Calculated properties

We ran HSEsol on marcasite-type ruthenium dinitride and found that its calculated band gap is 0.00 eV.